According to DFT (LDA), C16H12N2O8PtS4 in P-1 (at 6 GPa) has a calculated Eg (direct) of 1.043 eV.
At the DSH level, K₃NaAu₂Sb₂ in Pm, #6 shows a calculated Eg (direct) of 1.683 eV.
At the DFT-PBEsol level, Zn₃S₂Se in P6₃mc, #186 (under 2 GPa pressure) shows a calculated Eg (direct) of 1.662 eV.
According to HSE06@PBE, Zn4InAlO7 in P63/mmc (-2.4% uniaxial strain along [1-100]) has a calculated Eg (direct) of 3.040 eV.
At the DFT-HSE06 level, Ba₃Ti₂O₇ in Imm2, #44 shows a calculated Eg (direct) of 3.690 eV.
According to PBE0, GeSi₅ in C222, #21 has a calculated Eg (direct) of 1.793 eV.
According to DFT-HSE06, Cs₂TaOBr₅ in I4mm, #107 (under 6 GPa pressure) has a calculated Eg (direct) of 2.661 eV.
At the DFT-HSE06 level, CsGeO₆Cl in P312, #149 (+0.8% axial strain in the [11-20] direction) shows a calculated Eg (direct) of 4.336 eV, an energy difference ΔE with respect to the unstrained lattice of 0.417 meV atom⁻¹ and a σ (uniaxial, tension positive) of 1.327 GPa.
At the SG4 level, RbY2TlSe4 in P-6m2 (+2% biaxial strain in the (11-20) plane, other dimensions held) shows a calculated Eg (direct) of 2.396 eV.
At the MS-PBEl level, carbon disulfide (CS₂) in P4₂/mnm, #136 (under 1.5 GPa pressure) shows a calculated Eg (direct) of 2.841 eV.
According to mBEEF, Sn₄Pb₂STe₅ in P3m1, #156 (+1.5% axial strain in the [11-20] direction) has a calculated Eg (direct) of 0.420 eV.
At the r2SCANh level, LuS₂ in P2₁/c, #14 shows a calculated Eg (direct) of 2.305 eV.